Ca (001) coating on Ti-terminated Ti₂AlN (0001) | r²SCAN+rVV10 | work of separation 2.06 J/m² | work of adhesion (at most twice the metal's surface energy) 1.10 J/m² | contact angle 0 degrees | spacing 2.81 Å